{"compound": "ordered Na₀.₇₅Li₀.₂₅BC", "space_group": "P6̄m2", "method": "GAM", "remark": "doubtful: the cell and its end members may not have kept one structure", "mixing enthalpy with respect to P6̄m2 NaBC and P6̄m2 LiBC [meV atom⁻¹]": 24.20}